## niobium phosphide (space group I4<sub>1</sub>md)
DFT (PBEsol) results
V/N: 15.5 Å³ per atom

## buetschliite (K<sub>2</sub>CaC<sub>2</sub>O<sub>6</sub>), -1% biaxial strain in the (0001) plane
DFT (PBE) results
static dielectric constant: 7.2

## LiAuSb (space group P4/nmm)
DFT (PBEsol) results
near-Fermi-level density of states (DOS, window half-width ≈ 0.4 eV): 0.460 states/eV per atom
ΔE relative to the F-43m configuration: 117.7 meV/atom

## InGa<sub>3</sub>As<sub>2</sub>Sb<sub>2</sub> (space group Amm2), +3% biaxial strain in the (010) plane
r2SCAN meta-GGA results
lattice parameter a: 4.367 Å
unit-cell parameter b: 8.392 Å
unit-cell edge length c: 12.41 Å
density: 5.238 g/cm3
avg. NN distance r<sub>NN</sub>: 2.589 Å
distance from antimony to the closest atom in its first coordination shell: 2.621 Å

## Mg<sub>2</sub>Cd<sub>2</sub>HgSe<sub>5</sub> (space group P3m1)
DFT (PBE) results
lattice parameter a: 4.350 Å
unit-cell edge length c: 35.23 Å
density: 4.999 g/cm3
avg. NN distance r<sub>NN</sub>: 2.643 Å

## W<sub>5</sub>Mo<sub>2</sub>N<sub>7</sub> (space group P-6m2), +3% shear strain between [0001] and [11-20]
SevenNet-0 (machine-learned potential) results
strain energy: 0.865 meV/atom
σ<sub>shear</sub>: 1.065 GPa

## AgCu<sub>4</sub>As<sub>3</sub>S<sub>4</sub> (space group Pm)
PBE+D3(BJ) results
near-Fermi-level density of states (DOS, window half-width ≈ 0.4 eV): 0.325 states/eV per atom

## CSi<sub>7</sub> (space group P-4m2)
DFT (PBEsol) results
density: 2.501 g/cm3
avg. NN distance r<sub>NN</sub>: 2.214 Å
lattice parameter a: 3.646 Å
unit-cell edge length c: 10.42 Å
average distance from the C site to its 4 nearest neighbors: 2.064 Å

## TlInSeTe (space group Ima2), +1% biaxial strain in the (010) plane
DFT (PBE) results
calculated E<sub>g</sub>^dir: 0.459 eV

## ordered NiGe<sub>0.5</sub>Si<sub>0.5</sub> (space group Pmc2<sub>1</sub>), +3% biaxial strain in the (001) plane
DFT (PBEsol) results
V/N: 12.9 Å³ per atom

## PbGeSSe (space group R3m), on the lattice of PbSnSSe
HSE06 hybrid DFT results
calculated E<sub>g</sub>: 0.98 eV

## hafnium disulfide, two-dimensional structure
DFT (PBEsol) results
average electron effective mass: 0.40 m_e